First-principles data

At the evGW0@r2SCAN level, Cs₂AuSb in Cmcm, orthorhombic shows a calculated E_gap of 2.00 eV.

At the PBEsol+DMFT level, RuGaCl6 in R-3 (-1.5% biaxial strain in the (0001) plane) shows a calculated E_gap of 0.32 eV.

At the DD-r2SCANH level, CaGa₄O₇ in C2/c, monoclinic (under uniaxial strain of +0.5% in the [010] direction) shows a calculated E_gap of 5.91 eV.

At the HSE level, CuCdHgGaS4 in I-4 shows a calculated E_gap of 1.51 eV.

According to DD-r2SCANH, Ca2GaSe4 in P21/c (on the lattice of Ba2GaSe4) has a calculated E_gap of 2.79 eV.

At the HSE level, 2H-barium nickel trioxide shows a calculated E_gap of 3.34 eV.

At the HSE06@PBE level, anatase hafnium dioxide shows a calculated E_gap of 6.29 eV. Measurements on HfO2 (monoclinic, P21/c) find a band gap of 6.0 eV (approximate).

At the v2-sregTM level, Pd₄Ag₂Au₃ in Immm, orthorhombic shows a calculated E_gap of 0.00 eV.